When the (101) surface of Zr4Ru in I4/m (12.1 Å film) is calculated with r²SCAN+SOC (remark: doubtful: it includes the strain energy of another functional's geometry), the surface energy is 2.0 J/m2.
We ran PET-OMAD-S (machine-learned potential) on a Hf3CuC(110) slab in Cmcm (6.3 Å slab) and found that its surface energy is 2.2 J/m2.